1. pristine (101) facet of anatase TiO2, surface Ti atom (bonded to 5 O, and to F of the adsorbate; 0.6 Å below the adsorbate-free surface's top heavy atom) beside reacted ClF3 (split into ClF2 (on O) and F (on Ti)), coverage 0.86 per nm²: HSE06 ΔSCF on r2SCAN+rVV10 geometries (remark: its lab check passed, but had no case like this; its calibration, in a metal, may not carry over; other products may be lower; less sure, as electrons probably drifted into a level that the hole pulls down; less sure for a transition metal in a compound) BE(Ti 2p3/2) relative to E_vac of the surface prior to adsorption (single-line experimental calibration) 464.08 eV